At the r2SCAN+rVV10 level, the reaction O-H* + O-AlBr2* → (O)2AlBr* + HBr (later ligand exchange; following O-H* + AlBr3 → O-AlBr2* + HBr; the grafted Al is bonded to one O and one OH of the surface) on a-SiO2 with 4.1 OH/nm² (1.45 nm² cell) (remark: one patch of a glass that a learned potential made) shows a transition-state interatomic distance of the H–Br bond made in the reaction of 1.44 angstrom, a d(O–H) at the TS (bond cleaved) of 2.36 angstrom, a d(Al–Br) at the TS (bond cleaved) of 2.51 angstrom and a lower bound on ν_imag at the transition state of 346 cm^-1.